harmonic transition-state theory on rev-vdW-DF2 run on SiN(CH3)2* dissociation to N(CH3)2* + Si* on Ni-terminated δ-Ni2Si(100) (cell axes ordered b < a < c) (remark: this method missed its lab check on barriers; the surface itself rearranges) finished: common logarithm of the rate constant of the back reaction in s⁻¹ per site, at 300 °C and unit coverages = 6.9
r2SCAN meta-GGA run on amorphous In-Ga-Zn oxide (In:Ga:Zn = 1:1:2), 90 O atoms, defect-free, quenched sample 4 (remark: not checked against measurements; a learned potential made the glass) finished: σ of the initial-state O 1s CLS over atoms = 0.33 eV, minimum minus mean O 1s binding energy in the initial-state approximation = -0.60 eV, maximum ΔEB(O 1s) (initial-state, relative to the atoms' mean) = 0.80 eV
rev-vdW-DF2//r2SCAN+rVV10 run on bare W(110), reaction HfCp(NMe2)3 → C11H22HfN3* + H* (by C-H scission; HfCp(NMe2)3 = (cyclopentadienyl)tris(dimethylamido)hafnium) at a full inhibitor layer of pyridine (bound by pyridine → C5H4N* + ½ H2; 4.7 per nm²), less one molecule per cell,, 1.48 nm² cell (remark: not checked against measurements; a product has no bond to the surface, and might desorb; the inhibitors move aside, over an unknown barrier) finished: E(adsorbed products) − E(separated reactants) = -0.20 eV
r2SCAN+rVV10 run on amorphous WO3 with 4.1 OH per nm² (a model of tungsten's native oxide), reaction [C4H12NSi]H* + Hf(NMe2)4 → [C4H12NSi]Hf(NMe2)3* + HNMe2 (Hf(NMe2)4 = tetrakis(dimethylamido)hafnium) at a full inhibitor layer of bis(dimethylamino)dimethylsilane (bound by SiMe2(NMe2)2 + 2 H* → SiC4H13N* + C2H7N; 2.0 per nm²), less one molecule per cell,, 1.46 nm² cell (remark: not checked against measurements; one patch of a glass that a learned potential made) finished: saddle-point energy relative to the isolated reactants = -0.20 eV, ΔE‡ (from the adsorbed state) = 0.74 eV, E(adsorbed products) − E(separated reactants) = -0.97 eV, reaction energy from the separated reactants to the separated products = -0.21 eV
r2SCAN+rVV10 run on OH-covered monoclinic HfO2(-111) (2.3 terminal OH nm⁻², 2.3 bridging OH nm⁻²), band of the bend of OH bonded to two Hf (the lower in wavenumber of 2 such; one mode per cell) at the reacting site after the step OH* + aniline → NHPh* + H2O, 1.3 nm² cell (remark: such values missed their lab check in r2SCAN+rVV10; the product may have lower forms) finished: wave number (harmonic) = 658 cm-1
r2SCAN ΔSCF run on amorphous InGaZnO4 of low density (5.24 g/cm³), In atom (neighbours O at 2.09, 2.11, 2.19, 2.23 and 2.36 Å; nearest metal Ga at 2.90 Å; 2.26 Å from the defect) at an O vacancy (charge +2; the missing O was bonded to 1 In, 1 Ga and 2 Zn; nearest metals In at 2.3 Å, Zn at 2.4 Å, Zn at 2.5 Å, Ga at 2.8 Å and Zn at 3.4 Å) (remark: not checked against measurements; a learned potential made the glass; without the cell's charged background, about 0.2 eV higher per unit of positive charge) finished: core-electron binding energy shift ΔCEBE of In 3d from the In mean in the defect-free film = 0.85 eV
r2SCAN+rVV10 run on amorphous SiBCN (hydrogen content 8 at.%, cell composition Si28B24N54C8H10), reaction Si-C + HF → Si-F + H-C of one molecule with one Si-C bond, at one 1.82 Å bond picked for a low transition state, with the attacked Si bonded to 3 N and 1 C, and the leaving C to 1 B and 2 Si at angles of 106° and 133° to the bond (remark: not checked against measurements; the glass is a bond-switching model; other bonds change too; this glass's gap and easiest reactions may be those of defects; counted from a lower form of the glass) finished: energy of the pre-reaction complex relative to the gas-phase molecule and the bare glass = -0.78 eV
HSE06 hybrid DFT run on O vacancy with added F near the interface of amorphous Al2O3 on β-Ga2O3(-201), 1.1 Å into the amorphous Al2O3 from interface 1 (remark: one site in one model; shallow levels aren't counted) finished: stable charge across the gap of β-Ga2O3 = 1 e
ωB97M-V//ωB97X-D3(BJ) run on gas-phase dissociative ionization e⁻ + TiF4(NHMe2) → TiF4 + HNMe2⁺ + 2 e⁻ (remark: not checked against measurements) finished: reaction threshold energy from thermochemistry at 0 K = 9.14 eV
r2SCAN meta-GGA run on α-Si3N4, substitutional Fe on the Si site (FeSi), on the 6c site with 4 N neighbours at a mean 1.74 Å (remark: this charge state isn't settled) finished: Bader charge of the Fe atom in charge state +1 = 1.62 e
r2SCAN with HSE06 band edges run on Ge, W in an interstitial position (W_i), in the growth that favours it most, with chemical potentials relative to the elements of 0 eV for W (remark: an unsure finite-size correction; a lower state may be missing; the defect may not keep this charge in a larger cell; not checked against measurements) finished: formation energy in the +3 charge state with the Fermi level at the valence band maximum = 5.37 eV
HSE06 hybrid DFT run on O vacancy with added 2 H near the interface of SiO2 on the polar faces of 4H-SiC, 0.9 Å into the amorphous SiO2 from interface 1, the Si face, (0001), of 4H-SiC against SiO2 (remark: one site in one model; the passivant doesn't stay bonded at the defect; this method missed its lab check) finished: (+2/0) charge transition level above the VBM of 4H-SiC = 1.06 eV
HSE06 hybrid DFT run on diamond cubic Si in Fd-3m, interstitial Zr, charge +2, spin 1, about C3v symmetry, nucleus: Zr with 10 Si at 2.52 to 2.85 Å, part of the defect and with the most spin (remark: hardly checked against measurements for such a metal; much of the isotropic part may be the PAW potential's error; the isotropic part is numerically unsure by about 3 MHz; the orbital term is left out, and may be large; the isotropic part lacks core polarization) finished: smallest-magnitude principal value of the ⁹¹Zr hyperfine tensor = 26.2 MHz, intermediate-magnitude principal value of the ⁹¹Zr hyperfine tensor = 26.2 MHz, A(⁹¹Zr) principal value (largest in magnitude) = 35.5 MHz
rev-vdW-DF2 on r2SCAN+rVV10 geometries run on a-SiC:H with 42 at.% H (modeled as Si40C44H60), reaction Si-C + H2O → Si-OH + H-C of one molecule with one Si-C bond, at one 1.86 Å bond picked as typical, with the attacked Si bonded to 1 H and 3 C, and the leaving C to 4 Si at angles of 95°, 104° and 109° to the bond (remark: barely checked against measurements; the glass is a bond-switching model; probably about 0.2 eV too low, to judge by coupled cluster on molecules) finished: TS energy (relative to the isolated molecule and bare glass) = 2.37 eV, reaction barrier measured from the molecule's most stable state beside the bond = 2.54 eV
HISS run on Si dangling bond (backed by two Si and one Ge) with added F near the interface of HfO2/SiO2 on Si0.5Ge0.5(001) strained to Si, 0.6 Å into the Si0.5Ge0.5 from interface 1, the upper (001) face of Si0.5Ge0.5 against SiO2 (remark: one site in one model; shallow levels aren't counted; a lower structure may be missing) finished: lowest-energy charge state over the entire Si0.5Ge0.5 bandgap = 0.00 e
transition-state theory on ωB97M-V//r2SCAN+rVV10 run on amorphous TiO2 with 4.1 OH/nm², HfCl4 adsorbed on a full inhibitor layer of butylphosphonic acid (bound by BuPO3H2 + OH* → PC4H10O3* + H2O; 3.4 per nm²), 1.46 nm² cell, gas at 10 Pa (remark: not checked against measurements; one patch of a glass that a learned potential made; with estimated vibrations) finished: log10 of the equilibrium site occupancy (fraction of sites) by the intact molecule at 250 °C, neglecting reactions = 0.0
DLPNO-CCSD(T)/CBS//B3LYP-D4 plus ωB97M-V/SMD solvation run on reaction of CH3C(O)OOH with SiH2(OH)(SiH2F) in water to give CH3COOH and SiH2(OH)(OSiH2F), undissociated molecules at 1 mol/L in pure water, no explicit solvent (remark: checked against only a few measurements) finished: ΔG_rxn at 25 °C = -582.0 kJ/mol
rev-vdW-DF2 run on interstitial N in the subsurface of Al-terminated θ-CuAl2(001), the most weakly bound atom of an adsorbed layer of 5.5 N atoms/nm² (4 per cell), with the others left on the surface, most stable site 2.15 to 4.3 Å deep finished: maximum host-atom displacement induced by all N atoms in the cell = 0.86 Å, N-induced host strain energy (supercell total for all N atoms) = 1.25 eV
r2SCAN+rVV10//rev-vdW-DF2 run on reaction Ru(acac)2(CO)2(g) + 1/9 (CH3)3CNH2(g) → Ru(s) + Hacac(g) + 16/9 CH3CCH(g) + 2 CO2(g) + 1/9 HCN(g), Hacac: acetylacetone (enol), acac: acetylacetonate (remark: this method missed its lab check, putting depositions too far uphill) finished: reaction energy from total electronic energies = 3.98 eV, Gibbs free energy of reaction at 200 °C and 1 bar partial pressure of each gas = 0.86 eV, Gibbs free energy of reaction at 300 °C and 1 bar partial pressure of each gas = 0.27 eV, Gibbs free energy of reaction at 400 °C and 1 bar partial pressure of each gas = -0.31 eV
r2SCAN+rVV10 run on Cu(110) + 1.4 F/nm² (adsorbed on the bare surface), 0.72 nm² cell finished: N_broken (back bonds, per cell) = 0.0
PBE0-D3(BJ)//ωB97X-D3(BJ) run on the gas-phase ligand exchange MoBr4 + AlCl3 → MoBr3Cl + AlBrCl2 (remark: not checked against measurements) finished: ΔH of reaction at 298 K = 8.2 kJ/mol
HSE06 ΔSCF on r2SCAN+rVV10 geometries run on pristine (0001) facet of α-phase Al2O3, surface Al atom (bonded to 3 O, and to N of the adsorbate; 0.4 Å above the adsorbate-free surface's top heavy atom) beside intact adsorbed SiMe3(NHSiMe3), coverage 0.73 per nm² (remark: its lab check passed, but had no case like this) finished: Al 2p3/2 BE shift from the substrate signal = -0.25 eV
PBE0-D3(BJ) run on gas-phase reaction ScCp2(OEt) → ScCp2 + OEt finished: initial-state Sc-O bond length for the ligand that is lost = 1.888 Å, summed Wiberg-Mayer bond order to the departing ligand = 0.91, relaxed force constant of the dissociating bond = 265 N/m, Σq_Bader over the atoms of the leaving ligand, reactant state = -0.68 e, electronic dissociation energy to unrelaxed fragments = 462 kJ/mol
scalar-relativistic r2SCAN run on isolated neutral Li–Cd diatomic system, lowest electronic state found, classical scattering by the repulsive part of the potential, Li striking Cd at rest, by laboratory energy (remark: not checked against measurements) finished: nuclear stopping cross-section Sn(E) at E = 106 eV = 24.7 eV Å², nuclear stopping cross-section Sn(E) at E = 319 eV = 38.1 eV Å², nuclear stopping cross-section Sn(E) at E = 1062 eV = 53.9 eV Å², nuclear stopping cross-section Sn(E) at E = 3185 eV = 64.9 eV Å²
ωB97M-V//ωB97X-D3(BJ) run on product complex of the gas-phase ligand exchange Co(CH2CHCH2)(CO)3 + SiH3N(CH3)2 → Co(N(CH3)2)(CO)3 + SiH3CH2CHCH2, singlet (remark: not checked against measurements) finished: enthalpy change from the free reactants at 298 K = 95.4 kJ/mol
rev-vdW-DF2 run on AlH2(dmap) adsorbed on Al/Ni-terminated NiAl(110), dmap: 1-dimethylamino-2-propoxide finished: length of the C–O bond in the adsorbed state = 1.44 Å, length of the Al–N bond in the adsorbed state = 2.17 Å, longest carbon-nitrogen bond length in the adsorbate = 1.49 Å, longest aluminum-hydrogen bond length in the adsorbate = 1.88 Å
a mean-field microkinetic model on optB88-vdW//rev-vdW-DF2 (worse than guessing on published processes) run on thermal ALD of CoSi2 on Si-terminated CoSi2(111) using Co(CH2CHCH2)(CO)3 and then SiH2I2, doses: 10 Pa for 2 s then 100 Pa for 10 s, with 5 s purges (remark: this model missed its lab check; growth from the precursor alone may be false; the model has no sink for the precursor's carbon, so any that stays limits growth; unlimited, CVD-like growth from an endless supply of gas, with solid C favoured) finished: net Co GPC at 400 °C = 12 atoms/nm², net Si GPC at 400 °C = 23 atoms/nm²
CCSD(T)//ωB97X-D3(BJ) run on gas-phase SiClBrI fragmenting into SiClI and atomic bromine (remark: not checked against measurements) finished: bond dissociation energy at 0 K = 2.14 eV
ωB97M-V/SMD//B3LYP-D4 with 12 explicit outer waters run on [Y(C2H4NO2)(H2O)6]2+ (solvent: water), dodecahedral, singlet, ligand bound by 1 amine N and 1 carboxyl O; ligand, in any protonation state: glycinate finished: total IAO charge of the explicit outer hydration shell = 0.57 e
r2SCAN+rVV10 run on AlN(10-10), outermost Al atoms each bonded to one NH2, outermost N atoms each bonded to one H, reaction N-AlMe2* + NH3 + NH3 → N-AlMe(NH2)* + CH4 + NH3 (co-reactant's ligand exchange; following N-H* + AlMe3 → N-AlMe2* + CH4; the grafted Al is bonded to one N and one NH2 of the surface), 0.93 nm² cell finished: lower limit of the transition-state imaginary frequency = 824 cm-1
HSE06 hybrid DFT run on MgGa2 in Pbam, r2SCAN structure, axes c < a < b finished: resistivity–mean free path product for transport along a, constant-λ approximation = 18.5 ×10⁻¹⁶ Ω m², ρ₀λ product along b (constant mean free path approximation) = 32.4 ×10⁻¹⁶ Ω m², ρλ along the c axis at constant λ = 11.7 ×10⁻¹⁶ Ω m², resistivity-mean free path product ρλ in the constant-λ approximation (from the orientationally averaged conductivity) = 17.6 ×10⁻¹⁶ Ω m²
HSE06-D3(BJ)//r2SCAN+rVV10 run on amorphous Ta2O5 with 4.7 OH per nm², reaction O-H* + Si(nPr)(OMe)3 → O-Si(nPr)(OMe)2* + MeOH (Si(nPr)(OMe)3 = trimethoxy(propyl)silane), 1.27 nm² cell (remark: not checked against measurements; one patch of a glass that a learned potential made; the slab has a lower form) finished: E(separated products) − E(separated reactants), with the surface annealed = -1.55 eV